| Formula | System | Method | Result |
|---|---|---|---|
| corundum (alumina) | cobalt-for-aluminum substitution, charge +1, spin 1/2, about C3 symmetry, nucleus: Al with 6 O at 1.84 to 2.04 Å, 3.57 Å from the atom with the most spin, mean of 3 alike | hybrid DFT (HSE06) | ²⁷Al nuclear quadrupole coupling constant (NQCC) 3.45 MHz; EFG asymmetry parameter η 0.23; spin density integrated over the atom's Voronoi cell 0.001 electrons |
| AlN (aluminum nitride) | pair made of a vacant nitrogen site and a lithium-for-aluminum substitution, charge +2, spin 1/2, about Cs symmetry, nucleus: Al with 4 N at 1.87 to 1.88 Å, 1.88 Å from the atom with the most spin | PBEsol on HSE06 geometries | ²⁷Al nuclear quadrupole coupling constant (NQCC) -1.91 MHz; spin density integrated over the atom's Voronoi cell 0.003 electrons |
| monoclinic gallium oxide | pair made of an iron-for-gallium substitution and an aluminum-for-gallium substitution, charge 0, spin 5/2, on the Ga site with 6 O at a mean 2.00 Å and the Ga site with 6 O at a mean 2.00 Å, about C1 symmetry, nucleus: Al with 6 O at 1.89 to 2.00 Å, part of the defect, 3.03 Å from the atom with the most spin | PBEsol on HSE06 geometries | ²⁷Al nuclear quadrupole coupling constant (NQCC) 2.18 MHz; spin density integrated over the atom's Voronoi cell 0.004 electrons |